DFT results

formula; space group; system; method; result
Hf8N; No. 164; (20-21) surface plane; DFT (r2SCAN); workfunction 3.96 eV
Y5CSe4; No. 87; -; DFT (r2SCAN); net magnetization 0.00 μB per atom